[PBEsol] Si: the Si(001) surface with 1 N and 1 H added, and 3 Si removed, structure a32205: energy difference ΔE with respect to the starting configuration = -0.42 eV
[r2SCAN] ZnTe with 10% CdTe, doped with 10^20 cm⁻³ P, grown at 1000 °C with anion share 0 and 10^0 bar of hydrogen, annealed at 400 °C: log₁₀ of the hole density in cm⁻³ = 20.00, acceptor ionization energy = 0.0452 eV, base-10 logarithm of the compensating charge per cubic centimeter = 16.97, chemical-potential supersaturation = -0.179 eV